Task: estimate the r2SCAN meta-GGA result for hexagonal Mo<sub>3</sub>VH<sub>4</sub> (P6<sub>3</sub>/mmc).
Answer: density 8.38 g/cm³, energy above competing phases 89 meV/atom, cohesive energy 3.88 eV/atom and states at Fermi level 0.57 per eV per atom